1. NaGaO2 (sodium metagallate) (space group #166): HSE calculated bandgap 2.58 eV
2. CaScLiS3 (space group #12): GAM calculated bandgap 1.49 eV
3. Ag3Cl2At (space group #44): DD-r²SCANH calculated bandgap 2.76 eV
4. TaGa (space group Cmmm): LDA calculated bandgap 0.00 eV